Within HSE, La3Ti2N6 in I4/mmm (remark: doubtful: it includes the strain energy of another functional's geometry) is found to have a ΔH_f of -1.47 eV/atom.

ordered LaYAl0.5Ga1.5 in #115 was studied in revTPSS, where its density of states within about 0.4 eV of the Fermi energy equals 0.524 states/eV per atom.